DFT results

Crystal; Theory; C33 [GPa]; C44 [GPa]; C66 [GPa]
η-carbide-type Ni₂OTi₄; r²SCAN+rVV10; 310; 104; 104